DFT results

[rev-vdW-DF2] InGeSbS (space group P3m1), on the lattice of InGeAsS (remark: doubtful: the gap is so narrow that the bands may be crossed or inverted): calculated band gap = 0.11 eV
[rVV10] ZrPtSSe3 (space group P3m1), +1.5% biaxial strain in the (0001) plane: calculated band gap = 0.00 eV